Calculated properties

CrB-type LaGa / r2SCAN meta-GGA (remark: another defect is cheaper) / minimum anti-site pair energy 3.41 eV
Sn2OI2 in C2/m / HSE06 hybrid DFT / computed energy gap 2.1 eV
Fe1 Pd6 Ta1 in P4/mmm / r2SCAN meta-GGA / V/N 15 Å3/atom
V2IrB2 in Pnnm / r2SCAN meta-GGA / density 10.37 g/cm^3 / energy above the convex hull of competing phases 50 meV atom⁻¹ / E_coh per atom 6.52 eV atom⁻¹ / DOS at the Fermi level 0.50 per eV per atom